DFT results

RPBE on rescaled r2SCAN geometries gives a freestanding 1.13-nm-thick (110)-oriented thin film of MoSi₂ in I4/mmm, no. 139 (slab of 5 atomic layers, ordered Cl adlayer (5.6 atoms/nm²) on the top surface, 300 K, transport along [11̄0]) (remark: not checked against measurements) a ballistic conductance per width G/W at -0.2 eV relative to the Fermi level of 4.86 G₀/nm, a ballistic conductance per width G/W at -0.1 eV relative to the Fermi level of 4.78 G₀/nm, a ballistic conductance per width G/W at +0.1 eV relative to the Fermi level of 5.46 G₀/nm and a ballistic conductance per width G/W at +0.2 eV relative to the Fermi level of 5.78 G₀/nm. rev-vdW-DF2//r2SCAN+rVV10 predicts that B₂H₆ on fluorinated r-TiO₂(110) with terminal and bridging F densities of 5.2 and 5.2 nm⁻² (adsorbed as the whole molecule, 0.87 per square nanometre) (remark: not checked against measurements; depends on the slab's thickness; the surface is metastable, as it has a lower form; at best metastable, as a reacted form is lower in r2SCAN+rVV10) has an Ead (negative values indicate attraction to the surface) of -0.19 eV. rev-vdW-DF2 with HSE06 band edges predicts that Sn on Se's site in MgZn7Se8 in F-43m (an ordered alloy, on the 16e site with 4 Zn neighbours at a mean 2.47 Å, with the pure elements as reservoirs) (remark: not checked against measurements) has an E_form (EF at midgap) of 3.76 eV and a most stable charge state with the Fermi level at midgap of 0.00 e. DFT (PBEsol) gives a SrTiO₃–SrZrO₃ perovskite superlattice with (001) orientation (repeated bilayer of 1 and 3 cation planes, free of stress, monoclinic space group Pc) (remark: not checked against measurements; its force constants are noisier than usual) a lowest zone-centre optical mode frequency (80-atom cell, LO–TO splitting neglected) of 52 1/cm and a max. optical phonon freq. at Γ (80-atom cell, no NAC) of 792 1/cm. harmonic transition-state theory on r2SCAN+rVV10//rev-vdW-DF2 gives HCOOH* → CHOH* + O* on Mo(110) precovered with 1.8 CH₂CHCHCH₂/nm² (slab area 1.12 × 10⁻¹⁴ cm² per cell) (remark: the same calculation in rev-vdW-DF2 missed its lab check on clean surfaces' barriers; the layer has a lower arrangement that the search missed; the barrier may be too high, as the path starts above the reactants' lowest state; any barrier to entering the layer is left out) a log10 of the reactive sticking probability at 300 °C, assuming no blocking by the layer of 0.0. r2SCAN on HSE06 geometries predicts that the Fe_La defect in A-La₂O₃ (charge +3, spin 2, about C1 symmetry, nucleus: La with 7 O at 2.31 to 2.71 Å, 6.01 Å from the atom with the most spin) (remark: hardly checked against measurements for such a metal; this charge is never the stable one; a lower, rearranged state exists; the isotropic part lacks core polarization) has an isotropic hyperfine constant a_iso of ¹³⁹La of 3.18 MHz and an anisotropic ¹³⁹La hyperfine coupling constant b (A∥ = a + 2b) of 9.36 MHz. r2SCAN+rVV10 predicts that the reaction SiH4(g) → SiH3* + H* (dissociative adsorption; SiH3 goes to the N atom and H to the Ga atom) at two top atoms that face each other across a trough (bare Ga and bare N) on GaN(101̄0) surface without adsorbates (slab model with a 1.32 nm² lateral cell) (remark: this method missed its lab check on barriers; no saddle was found; the barrier from the intact adsorbed state is unknown) has a barrier height with respect to the start of the path of 0.00 eV. transition-state theory on r2SCAN+rVV10 gives the reaction O-SiH(NMe2)2* + H2O → O-SiH(NMe2)(OH)* + HNMe2 (co-reactant's ligand exchange; following O-H* + SiH(NMe2)3 → O-SiH(NMe2)2* + HNMe2; the grafted Si is bonded to one O of the surface) on (0001) surface of α-Al₂O₃, hydroxylated with 15.3 bridging OH per nm² (simulation box cross-sectional area: 1.37 nm2) (remark: this method missed its lab check on barriers; a higher saddle may lie on the way) a log10 of the barrier-crossing rate in s⁻¹ per vacant site from the gas phase at 100 °C and 1 Torr of -15.2, a log10 of the barrier-crossing rate in s⁻¹ per vacant site from the gas phase at 200 °C and 1 Torr of -11.6, a log10 of the barrier-crossing rate in s⁻¹ per vacant site from the gas phase at 300 °C and 1 Torr of -9.2, a log10 of the barrier-crossing rate in s⁻¹ per vacant site from the gas phase at 400 °C and 1 Torr of -7.5, a log10 of the rate constant (s⁻¹) for reaction from the adsorbed state at 100 °C of -13.6 and a log10 of the rate constant (s⁻¹) for reaction from the adsorbed state at 200 °C of -8.2. PBE0-D3(BJ)/SMD//B3LYP-D4 with no outer waters predicts that the aqueous redox couple [VOF₄(H₂O)]⁻/[VF₄(OH)(H₂O)]⁻, written as [VOF₄(H₂O)]⁻ + H⁺ + e⁻ ⇌ [VF₄(OH)(H₂O)]⁻ (remark: the same calculation in ωB97M-V/SMD missed its lab check; the method's mean absolute error on like measurements is 0.38 V) has a standard potential E° vs. SHE of 0.65 V. LAK on r2SCAN geometries gives an O atom (bonded to 1 In and 2 Ga; 3.12 Å from the defect) at interstitial H (charge +1; as a hydroxyl; nearest metals Ga at 2.4 Å, Ga at 2.7 Å, Ga at 2.7 Å, Ga at 3.4 Å and In at 3.5 Å) in a-In–Ga–Zn–O with cation ratio In:Ga:Zn = 2:3:1 (remark: such values missed their lab check; a learned potential made the glass; the sign means little, as η is near 1) a nuclear quadrupole coupling constant C_Q of ¹⁷O of 3.29 MHz. PW6B95-D3(BJ)//ωB97X-D3(BJ) gives the gas-phase ligand exchange Ga(C2H5)3 + SiH3N(CH3)2 → Ga(N(CH3)2)(C2H5)2 + SiH3CH2CH3 (remark: not checked against measurements) a molar reaction enthalpy ΔrH at T = 298 K of -19.3 kJ/mol. rev-vdW-DF2 predicts that the band of the antisymmetric deformation of CH3 bonded to Si (6 modes per cell) at the reacting site before the step O-SiMe3* + Si2Cl6 → O-Si(SiCl3)Cl2* + SiMe3Cl (earlier: SiMe3(NMe2) binds at O-H and loses NMe2 as HNMe2; SiCl3 = trichlorosilyl) on α-cristobalite SiO₂(101) slab bearing 4.9 single silanols (≡Si-OH) per square nanometer of surface (computational cell 1.6 nm² in area) (remark: such values missed their lab check in r2SCAN+rVV10) has an intensity-weighted average harmonic wavenumber of 1414 1/cm. r2SCAN on HSE06 geometries gives Mg on B's site next to a vacancy of N in h-BN in P63/mmc (at the measured lattice, charge -1, spin 1/2, about Cs symmetry, nucleus: N with 3 B at 1.43 to 1.46 Å, 1.46 Å from the atom with the most spin, mean of 2 alike) (remark: in a test radical the isotropic part was over 25% off the all-electron value) a ¹⁴N isotropic hyperfine coupling constant of -1.12 MHz and a ¹⁴N dipolar HFCC A_dip (A∥ = A_iso + 2A_dip) of 0.39 MHz. r2SCAN meta-GGA predicts that interstitial Co in amorphous Ge₂As₃Se₅ (0 charge state, average over supercells) (remark: not checked against measurements; a learned potential made the glass; the guest binds to a flaw of the glass in some cells; charge or spin leaves the guest in some cells; an electronic state is unsure; a lower path may be missing) has a migration barrier over 10 Å from the lowest-energy site of 1.24 eV. r2SCAN meta-GGA predicts that Sn in I4₁/amd, no. 141 (white-tin structure type, loaded in tension along [100], other stresses relaxed) has a strain energy at 1% tensile strain of 0.5 meV/atom, a strain energy at 2.5% tensile strain of 3.0 meV/atom, a strain energy at 3.8% tensile strain of 6.8 meV/atom, a strain energy at 4.4% tensile strain of 9.3 meV/atom and a strain energy at 4.7% tensile strain of 10.6 meV/atom. rev-vdW-DF2 gives the band of the symmetric N-H stretch of NH2 bonded to Hf (the higher in wavenumber of 2 such; one mode per cell) at the reacting site before the step N-HfCl(NH2)2* + NH3 → N-Hf(NH2)3* + HCl (earlier: HfCl4 binds at N-H and loses Cl as HCl, then NH3 replaces the grafted group's Cl with NH2, releasing HCl (twice)) on β-Si3N4(0001) with 6.0 NH2 and 6.0 NH per nm² (1.5 nm² cell) a mean length of the bonds involved in the stretch of 1.022 Å. HSE06 hybrid DFT predicts that a Si dangling bond (backed by three C) with the Si replaced by P, near the interface of Al₂O₃ on 4H-SiC(0001) (4H-SiC(0001) Si-face/Al₂O₃, interface no. 1, 0.9 Å on the semiconductor side) (remark: one site in one model; one charge is only metastable; this method missed its lab check) has a +2/+1 CTL referenced to the 4H-SiC VBM of -0.05 eV, a 0/-1 CTL referenced to the 4H-SiC VBM of 4.05 eV, a 0/-2 CTL referenced to the 4H-SiC VBM of 3.76 eV and a -1/-2 CTL referenced to the 4H-SiC VBM of 3.48 eV. r2SCAN meta-GGA gives an As vacancy with added 2 H near the interface of Al2O3 on As-terminated GaAs(001) (0.7 Å into the GaAs from interface 1, the upper As-terminated (001) face of GaAs against Al2O3) (remark: one site in one model; includes a wider rearrangement of the stack; the defect moves or rebonds away from this site; not checked against measurements) an E_bind(2 H) referenced to free atoms, positive for binding, q = -1 for both initial and final states of 5.66 eV, an energy released on binding 2 free H atoms, EF at mid-gap of GaAs of 5.66 eV and a binding energy vs. 2 free H atoms (bound if > 0), Fermi energy at the conduction-band minimum of GaAs of 5.66 eV. HSE06 ΔSCF on r2SCAN geometries gives P on In's site next to Si on In's site in zinc-blende InP in F-43m (charge +1, atom: In with 4 P at 2.54 to 2.64 Å, 4.1 Å from the defect) (remark: such values missed their lab check, which had only other elements; one k-point can split like atoms by about 0.3 eV) an In 3d XPS chemical shift relative to the defect-free host of 0.47 eV. HSE06 on r2SCAN+rVV10 geometries predicts that ZrO₂ (Pca2₁) ((101) film, equibiaxial strain -2% (tensile positive)) (remark: not checked against measurements) has a calculated bandgap of 5.52 eV. PBEsol on r2SCAN geometries gives interstitial Ni in amorphous Y₂Si₂O₇ (cell average, taking the minimum-energy configuration from each cell) (remark: not checked against measurements; a learned potential made the glass) a trap level Et − Ev (3+/2+) of 0.50 eV, a trap level Et − Ev (2+/+) of 1.53 eV, a trap level Et − Ev (+/0) of 2.25 eV and a trap level Et − Ev (0/-) of 3.24 eV. ωB97M-V//ωB97X-D3(BJ) predicts that the gas-phase reaction GeCl₄ + CH₃CH₂OH → GeCl₃OCH₂CH₃ + HCl (remark: this method missed its lab check on activation energies) has an enthalpy of the singlet transition state relative to the separated reactants at 298 K of 60.1 kJ/mol. RPBE on r2SCAN geometries predicts that Ni on Si's site in TiSi in Pnma (rich limits set by the pure elements or spontaneous vacancies, ignoring other compounds) (remark: not checked against measurements) has a solution energy of Ni under Ti-rich conditions, relative to bulk Ni of -0.76 eV and a solution energy of Ni under Si-rich conditions, relative to bulk Ni of 0.72 eV. r2SCAN meta-GGA predicts that a Ga atom (bonded to 4 O; 3.39 Å from the defect) at interstitial H (charge -1; as H on metal; nearest metals Ga at 1.5 Å, Ga at 2.7 Å, Ga at 2.8 Å, Ga at 3.2 Å and Zn at 3.4 Å) in a-Ga-Zn-O (cation ratio Ga:Zn = 5:1) (remark: not checked against measurements; a learned potential made the glass; usually not the lowest form at this charge; without the cell's charged background, about 0.2 eV higher per unit of positive charge; with the core hole its sign may differ) has an initial-state Ga 1s binding energy relative to the average for gallium in the defect-free film of 0.23 eV and a Ga 1s binding energy shift in the initial-state approximation, relative to the same atom without the defect of 0.40 eV. B3LYP-D4/C-PCM gives the aqueous oxidation of the Ge-H bond of GeH₃-H by H₂O₂ with F⁻ (3 extra explicit H2O, preassociated etchant at 1 mol/L, concerted oxidation) (remark: this method missed its lab check; ωB97M-V's barriers for Ge and SiGe are far above those from measured etch rates) a G(top) − G(bottom) at 25 °C for the two points that set the ωB97M-V barrier of 149.5 kJ/mol. r2SCAN meta-GGA gives the N_O–Hᵢ center in c-In₂O₃ (total spin moment of 1 μB in the +1 charge state and 0 μB in the 0 charge state, with a metastable structure in the +1 charge state) (remark: one charge is never the lowest (negative U); the host also self-traps holes; such energies were too low in their lab check) a vertical optical ionization energy, hole to the valence band, initial charge state +1 of 0.99 eV. r2SCAN+rVV10 predicts that the reaction Si-O + H2S → Si-SH + H-O of one molecule with one Si-O bond in non-crystalline Si₂N₂O (attack on Si bonded to 1 O and 3 N, cleaving one typical 1.64 Å bond to O that bridges 2 Si at 114°) (remark: a learned potential made the glass; other bonds change too; the attacked bond doesn't fully break) has a ZPE(products) − ZPE(free reactant molecule) − ZPE(empty glass) of 0.17 eV. PBEsol (partly with r2SCAN force constants) + T-matrix and Boltzmann transport gives the Al_C defect in 4H-SiC in P6₃mc, no. 186 (Al_C(h) in 4H, charge state +3, 2 unpaired e⁻, off-center, interstitial–vacancy-pair-like, phonon scattering by free carriers omitted, N = 1×10^20 cm^-3) (remark: the same calculation in r2SCAN missed its lab check on dopants that give free carriers; the defect's scattering is probably a little low; leaves out scattering by the defect's spin or reorientation; from a small supercell, whose images affect the defect strongly) a ⟨τph-def⁻¹⟩ at 2 THz (IFC perturbation only) of 2.2 ns⁻¹, a ⟨τph-def⁻¹⟩ at 3 THz (IFC perturbation only) of 22 ns⁻¹, a ⟨τph-def⁻¹⟩ at 4 THz (IFC perturbation only) of 240 ns⁻¹, a ⟨τph-def⁻¹⟩ at 6 THz (IFC perturbation only) of 260 ns⁻¹, a ⟨τph-def⁻¹⟩ at 8 THz (IFC perturbation only) of 200 ns⁻¹ and a ⟨τph-def⁻¹⟩ at 12 THz (IFC perturbation only) of 190 ns⁻¹. ωB97X-D3(BJ) predicts that the gas-phase abstraction MoCp2Cl2 + H → MoCp2Cl + HCl has a ΔrS(298 K, 1 bar) of 38.2 J/(mol K) and a ZPE contribution to the enthalpy of reaction of 9.6 kJ/mol. LAK on r2SCAN geometries gives zinc-doped GaAlAs₂ (P-4m2) containing 3.4×10²⁰ cm⁻³ of substitutional Zn_Al (3.12% of that sublattice) (non-SOC calculation, ordered alloy host at its undoped r2SCAN lattice constants, periodic neutral impurity array) (remark: not checked against measurements) a height of the zone-center valley above the bottom of the conduction band in the pure host of 0.144 eV, a doping-induced shift of the Γ valley relative to the conduction band edge of -0.003 eV, an undoped-host energy of the Γ–M conduction valley 0.94 of the way from Γ toward M, measured from the CBM of 0.248 eV and a change in the conduction valley energy at 0.94 of the Γ→M path relative to the band edge due to doping of 0.009 eV. RPBE//rev-vdW-DF2 predicts that the reaction Cu(CH3N(CH2)CH2CH(CH3)O)(dmap)* → Cu(dmap)* + CH3N(CH2)CH2CH(CH3)O* on Al/Cu-terminated θ-CuAl2(101) (dmap: 1-dimethylamino-2-propoxide) (remark: this method puts whole depositions too far uphill; the surface itself rearranges) has a ΔE of reaction with adsorbates at infinite separation of -1.15 eV. ωB97M-V/SMD//B3LYP-D4 gives aqueous acid attack by H₃O⁺ on cluster-modeled TiO₂ (Ti(OH)₃-OTi(OH)₃) with hydrolytic Ti-O bond rupture (1 M etchant, no further explicit water, hydrolysis) (remark: this method missed its lab check; includes the metal's uptake of water; the metal may hold too few waters; with so few waters the separated reactants lie too high, so the etchant seems too reactive; forms with a further bridge, which can be much lower, were left out) an electronic complexation energy (reactant complex minus separated reactants) of -96.2 kJ/mol, an electronic energy of the transition state relative to the separated reactants (Ti-O breaks and H transfer) of -29.7 kJ/mol and an E_elec(PC) rel. to isolated reactants of -47.9 kJ/mol.